Calculated properties

- tetragonal iridium gallium boride (Ir4Ga8B) (space group #142): r2SCAN meta-GGA average Bader charge of Ir -1.18 e, average Bader charge of Ga 0.57 e, average Bader charge of B 0.17 e
- triclinic YNbON2 (space group #1): r2SCAN meta-GGA average Bader charge of Y 2.14 e, average Bader charge of Nb 2.53 e, average Bader charge of O -1.39 e, average Bader charge of N -1.64 e
- hexagonal yttrium iron germanide (Y6FeGe2) (space group #189): r2SCAN meta-GGA average Bader charge of Y 1.30 e, average Bader charge of Fe -3.02 e, average Bader charge of Ge -2.38 e
- CaMg14VO16 (space group P4/mmm): r2SCAN+U average Bader charge of Ca 1.47 e, average Bader charge of Mg 1.74 e, average Bader charge of V 1.45 e, average Bader charge of O -1.71 e